B1 N1 (space group F-43m), Mg_B–C_N, charge -1, spin 1/2, about C3v symmetry, nucleus: B with 4 N at 1.54 to 1.57 Å, 3.73 Å from the atom with the most spin, mean of 3 alike / HSE (remark: in a test radical the isotropic part was over 25% off the all-electron value) / smallest-magnitude principal value of the ¹¹B hyperfine tensor 5.02 MHz / principal ¹¹B hyperfine coupling constant with the second-largest absolute value 5.03 MHz / ¹¹B hyperfine tensor eigenvalue of largest magnitude 9.14 MHz / part of the ¹¹B hyperfine constant a_iso due to core-electron spin polarization -0.83 MHz